At the optB88-vdW//r2SCAN+rVV10 level, an inhibitor layer of butanethiol (bound by BuSH → C4H9S* + ½ H2) on clean Cu(111) (supercell area of 1.48 nm²) (remark: r2SCAN+rVV10 missed its lab check on layers' densities and losses) shows a reaction energy per added molecule (from 0 to 0.7 per nm²) of -1.23 eV, a reaction energy per added molecule (from 0.7 to 1.3 per nm²) of -1.37 eV, a reaction energy per added molecule (from 1.3 to 2 per nm²) of -1.50 eV, a reaction energy per added molecule (from 2 to 2.7 per nm²) of -1.45 eV, a reaction energy per added molecule (from 2.7 to 3.4 per nm²) of -1.45 eV and a reaction energy per added molecule (from 3.4 to 4 per nm²) of -1.62 eV.

At the r2SCAN+rVV10 level, an inhibitor layer of pivalic acid (bound by tBuCOOH → C5H9O* + O* + ½ H2) on clean Mo(110) (supercell area of 1.54 nm²) (remark: this method missed its lab check on layers' densities and losses; the first product reacted further) shows a reaction energy per added molecule (from 0 to 0.7 per nm²) of -4.25 eV, a reaction energy per added molecule (from 0.7 to 1.3 per nm²) of -4.45 eV, a reaction energy per added molecule (from 1.3 to 2 per nm²) of -4.11 eV, a reaction energy per added molecule (from 2 to 2.6 per nm²) of -3.54 eV and a reaction energy per added molecule (from 2.6 to 3.3 per nm²) of -1.89 eV.